DFT results

With ωB97M-V//r2SCAN+rVV10, we obtain for the reaction O-H* + SiH2(NEt2)2 → O-SiH2(NEt2)* + HNEt2 (first ligand exchange) on amorphous SiO2 with 4.1 OH/nm² (surface cell area 1.45 nm²) (remark: r2SCAN+rVV10 missed its lab check on barriers; a higher saddle may lie on the way; one patch of a glass that a learned potential made) an energy barrier measured from the adsorbed state of 0.22 eV, an E_TS − E(separated reactants) of -0.97 eV and an overall activation energy, largest rise from any state to a later one, with desorption included of 0.22 eV.
Calculations on the etch step (*Si)2(*SiH)GeF + HF(g) → (*Si)2GeF2 + *SiH2 (HF breaking the Ge-Si dimer bond; Ge in place of the reacting Si atom) on Si(100) 2×1 with both atoms of every dimer bearing one H (surface unit cell of 1.18 nm²) with ωB97M-V//r2SCAN+rVV10 with a CCSD(T) cluster correction (remark: r2SCAN+rVV10 missed its lab check on barriers) yield an energy barrier from the adsorbed state of 1.86 eV, an E_TS − E_separated reactants of 1.44 eV and a reverse barrier of 2.08 eV.